At the r2SCAN+rVV10 level, a (101̄)-oriented surface of SnSbBS₄ (P2₁) (Sn termination above S) shows a mean tensile surface stress (τ11 + τ22)/2 of -0.1 N/m.
At the r2SCAN+rVV10 level, a (010)-oriented surface of As₂Te₃O₁₁ (P1̄) (O (out of AsTeO) termination above O, O, AsTe (out of AsTeO) and O) shows a mean tensile surface stress (τ11 + τ22)/2 of 0.6 N/m.
At the r²SCAN level, a (010)-oriented surface of scandium digermanide (ScGe₂) (Cmcm) (a half-occupied layer of Ge termination above Sc) shows a mean tensile surface stress (τ11 + τ22)/2 of -0.3 N/m.
At the r²SCAN level, the (110) surface of BaAuSeF (Cmme) (ending in half a plane of Au over BaSeF) shows a mean tensile surface stress (τ11 + τ22)/2 of 0.2 N/m.
At the r²SCAN level, the (10-11) surface of Nb2GaC MAX phase (P63/mmc) (ending in half a plane of C over Ga) shows a mean tensile surface stress (τ11 + τ22)/2 of 1.2 N/m.
According to r²SCAN, a (100)-oriented surface of MoErB₄ (Pbam) (B (out of ErMoB) termination above B, ErMo (out of ErMoB) and B) (remark: 4f levels left out) has a mean tensile surface stress (τ11 + τ22)/2 of 0.9 N/m.
At the r²SCAN level, a (110)-oriented surface of orthorhombic Al₆Mn (Al termination above 2 Al) shows a mean tensile surface stress (τ11 + τ22)/2 of 1.0 N/m.
At the r²SCAN level, a (101)-oriented surface of α-VSr₂O₄ (a half-occupied layer of O termination above Sr) shows a mean tensile surface stress (τ11 + τ22)/2 of 0.2 N/m.